r2SCAN+rVV10 run on LaCu3Sb2 [P-3m1] finished: enthalpy of formation = -0.44 eV/atom